Calculated properties

Tricarbonyl(trimethylenemethane)ruthenium adsorbed on a full inhibitor layer of benzoic acid (bound by PhCOOH + NH2* → C7H5O2* + NH3; 4.3 per nm²) on amorphous Si3N4 with 4.3 NH2 and 4.3 NH per 100 Å² of surface (1.16 nm² periodic slab, gas held at 10 Pa) was studied in transition-state theory on ωB97M-V//r²SCAN+rVV10 (remark: not checked against measurements; one patch of a glass that a learned potential made; the slab has a lower form; with estimated vibrations), where its log10 of the equilibrium fractional coverage by the intact molecule at 250 °C, ignoring reactions equals -9.0.

Within transition-state theory on r²SCAN+rVV10, bis(acetylacetonato)dicarbonylruthenium adsorbed on a full inhibitor layer of (dimethylamino)trimethylsilane (bound by SiMe3(NMe2) → SiC5H14N* + ½ H2; 1.9 per nm²) on clean ruthenium (0001) surface (1.57 nm² periodic slab, gas held at 10 Pa) (remark: not checked against measurements; the inhibitors move aside, over an unknown barrier; with estimated vibrations) is found to have a log10 of the equilibrium fractional coverage by the intact molecule at 250 °C, ignoring reactions of -0.8.